First-principles data

| formula | symmetry | case | observed | theory | result |
|---|---|---|---|---|---|
| magnesium metasilicate | Imm2 | - | - | PBE | a 2.823 angstrom; unit cell dimension b 10.65 angstrom; unit cell dimension c 5.883 angstrom |
| GaAlPSb | R3m | under -2.25% of biaxial strain in the (0001) plane (on the ordered crystal's own axes) | - | PBEsol | a 4.007 angstrom; unit cell dimension c 20.43 angstrom |
| CdHgZn2S4 | P3m1 | arsenic on the sulfur site (next to 1 Hg and 3 Zn), under +2.4% of biaxial strain in the (0001) plane, 25% As | - | PBEsol | a 4.039 angstrom; unit cell dimension c 13.25 angstrom; average nearest-neighbor distance at the 4-coordinate dopant site 2.508 angstrom; change in cell volume per atom 2.956 % |
| NbCoCu | Imma | manganese on the niobium site, 12.5% Mn | - | PBEsol | a 4.675 angstrom; unit cell dimension b 4.818 angstrom; unit cell dimension c 6.722 angstrom; average nearest-neighbor distance at the 16-coordinate dopant site 2.791 angstrom; change in cell volume per atom -1.063 % |
| Y3Pd4 | R-3 | - | - | r2SCAN | a 13.21 angstrom; unit cell dimension c 5.734 angstrom |
| Mo2CuAl5 | P4/mmm | - | - | PBEsol | a 3.747 angstrom; unit cell dimension c 8.216 angstrom |
| TaNbO5 | P2/m | arsenic on the oxygen site (site 5 of 6), 5% As | - | r2SCAN | a 5.408 angstrom; unit cell dimension b 3.604 angstrom; unit cell dimension c 12.30 angstrom; average nearest-neighbor distance at the 2-coordinate dopant site 2.653 angstrom; change in cell volume per atom -0.668 % |
| MgZnGeO4 | Imma | fluorine on the oxygen site (next to 1 Ge, 1 Mg and 2 Zn), 1 in 16 | - | PBEsol | a 5.932 angstrom; unit cell dimension b 5.956 angstrom; unit cell dimension c 8.556 angstrom; average nearest-neighbor distance at the 4-coordinate dopant site 2.188 angstrom; change in cell volume per atom 2.278 % |
| GaAlNAs | P3m1 | C substituting for N (1-fold site), 12.5% C | - | r2SCAN | a 3.568 angstrom; unit cell dimension c 11.99 angstrom; mean nearest-neighbor distance d_NN of the dopant site 1.944 angstrom; change in cell volume per atom -0.665 % |
| WMoO6 | P4mm | nitrogen on the oxygen site (next to 1 W), 8.33% N | - | PBEsol | a 5.322 angstrom; unit cell dimension c 3.967 angstrom; mean nearest-neighbor distance d_NN of the dopant site 1.808 angstrom; change in cell volume per atom 0.762 % |
| GaAl2As3 | Imm2 | silicon on the aluminum site, 25% Si | - | PBEsol | a 4.036 angstrom; unit cell dimension b 12.00 angstrom; unit cell dimension c 5.660 angstrom; average nearest-neighbor distance at the 4-coordinate dopant site 2.411 angstrom; change in cell volume per atom -0.662 % |
| KTlI2 | P4/mmm | - | - | PBE | a 4.317 angstrom; unit cell dimension c 8.605 angstrom |
| ScGaAl2N4 | P4mm | - | - | PBE | a 3.030 angstrom; unit cell dimension c 8.428 angstrom; density ρ 4.821 g/cm³; average nearest-neighbour interatomic distance 2.022 angstrom; minimum atomic pair distance r_min 1.954 angstrom |
| cadmium germanium nitride | P3m1 | carbon on the nitrogen site (next to 1 Ge), 5.56% C | - | PBEsol | a 3.272 angstrom; unit cell dimension c 5.800 angstrom; mean nearest-neighbor distance d_NN of the dopant site 1.835 angstrom; change in cell volume per atom 0.225 % |
| Cs2Te5 | Cmcm | Ba substituting for Cs (site 2 of 2), 25% Ba | - | PBEsol | a 9.199 angstrom; unit cell dimension b 12.01 angstrom; unit cell dimension c 9.721 angstrom; average nearest-neighbor distance at the 10-coordinate dopant site 3.735 angstrom; change in cell volume per atom -4.998 % |
| 2H-molybdenum disulphide | P63/mmc | - | a = 3.15, c = 12.32 Å (hexagonal, 298 K) | PBE+D3(BJ) | a 3.148 angstrom; unit cell dimension c 12.08 angstrom |
| AlB3P2Sb2 | Cmm2 | selenium on the phosphorus site, 1 in 8 | - | r2SCAN | a 7.392 angstrom; unit cell dimension b 7.317 angstrom; unit cell dimension c 5.155 angstrom; average nearest-neighbor distance at the 4-coordinate dopant site 2.470 angstrom; change in cell volume per atom 2.224 % |
| Si4CGe3 | Pm | - | - | PBE | a 6.499 angstrom; unit cell dimension b 3.774 angstrom; unit cell dimension c 12.35 angstrom |
| Ca2ZnGeSi2 | Pmm2 | - | - | PBE | a 4.242 angstrom; unit cell dimension b 4.332 angstrom; unit cell dimension c 7.052 angstrom |
| InAlAsSb | Pmm2 | - | - | PBEsol | a 4.298 angstrom; unit cell dimension b 4.340 angstrom; unit cell dimension c 6.112 angstrom |
| SnGe3 | P63mc | - | - | PBE | a 4.230 angstrom; unit cell dimension c 13.89 angstrom |
| In2Ga2SSe3 | P3m1 | - | - | PBE+D3(BJ) | a 3.852 angstrom; unit cell dimension c 16.36 angstrom; density ρ 5.042 g/cm³; average nearest-neighbour interatomic distance 2.538 angstrom; average distance d_avg from S to the 3 nearest atoms 2.529 angstrom |
| TaSiC2 | P63mc | nitrogen on the carbon site (next to 3 Si and 1 Ta), 25% N | - | PBEsol | a 3.124 angstrom; unit cell dimension c 11.26 angstrom; average nearest-neighbor distance at the 4-coordinate dopant site 1.986 angstrom; change in cell volume per atom -2.304 % |
| TaNb2P3 | P-6m2 | - | - | PBE | a 3.327 angstrom; unit cell dimension c 10.02 angstrom; density ρ 7.950 g/cm³; average nearest-neighbour interatomic distance 2.545 angstrom; minimum atomic pair distance r_min 2.545 angstrom |
| Hf2AuAl3 | R-3m | zirconium on the hafnium site, 25% Zr | - | LDA | a 5.248 angstrom; unit cell dimension c 12.62 angstrom; average nearest-neighbor distance at the 16-coordinate dopant site 3.095 angstrom; change in cell volume per atom 0.491 % |
| GeSi2 | P3m1 | As substituting for Ge (next to 3 Ge and 1 Si), 1 in 12 | - | LDA | a 3.862 angstrom; unit cell dimension c 19.09 angstrom; average nearest-neighbor distance at the 4-coordinate dopant site 2.434 angstrom; change in cell volume per atom 0.214 % |
| AlB2-type scandium diboride | - | - | a = 3.148 Å (AlB2 type, X-ray powder diffraction), density 3.67 g/cm³ (hexagonal) | PBEsol | a 3.129 angstrom; unit cell dimension c 3.487 angstrom; density ρ 3.739 g/cm³; average nearest-neighbour interatomic distance 2.041 angstrom; minimum atomic pair distance r_min 1.806 angstrom |
| MgZnSnSe4 | Aem2 | - | - | PBEsol | a 8.162 angstrom; unit cell dimension b 8.108 angstrom; unit cell dimension c 11.17 angstrom; density ρ 4.711 g/cm³; average nearest-neighbour interatomic distance 2.496 angstrom; average distance d_avg from Mg to the 4 nearest atoms 2.574 angstrom |
| Co2Cu | I4/mmm | - | - | PBE | a 2.545 angstrom; unit cell dimension c 10.46 angstrom; density ρ 8.888 g/cm³; average nearest-neighbour interatomic distance 2.451 angstrom; minimum atomic pair distance r_min 2.404 angstrom |
| BiSb3Se3Te3 | Cm | sulfur on the selenium site (site 2 of 3), 1 in 9 | - | PBE+D3(BJ) | a 7.224 angstrom; unit cell dimension b 4.169 angstrom; unit cell dimension c 19.42 angstrom; average nearest-neighbor distance at the 3-coordinate dopant site 2.704 angstrom; change in cell volume per atom -0.550 % |
| Cd5SSe4 | R3m | - | - | PBE | a 4.346 angstrom; unit cell dimension c 53.27 angstrom; density ρ 5.202 g/cm³; average nearest-neighbour interatomic distance 2.648 angstrom; minimum atomic pair distance r_min 2.572 angstrom |
| Ta3WMo3 | R3m | - | - | PBEsol | a 4.501 angstrom; unit cell dimension c 19.45 angstrom |